Computed values

GaAl3P4 [P-43m], interstitial Ar, an ordered alloy by r²SCAN -> shortest Ar–Ga bond length, q = +2 2.50 Å, shortest Ar–Al bond length, q = 0 2.49 Å